DFT results

## Bi₃Se₄ in R3̄m, No. 166, phosphorus-on-selenium substitution (P_Se) (6-fold site), x_P = 25%
PBE+D3(BJ) results
a-axis length: 4.119 angstrom
c: 38.63 angstrom
avg. dopant–NN distance (6 neighbors): 2.915 angstrom
volumetric strain based on volume per atom: -4.590 %